Computed values

With PET-MAD-S 1.6 (machine-learned potential), we obtain for Zn₅Pt₅Li₂ in Cmm2 a formation energy of -0.5 eV per atom.
With LDA, we obtain for ordered Sn₀.₁₂₅Si₀.₈₇₅C in P3m1 a formation energy of -0.1 eV per atom.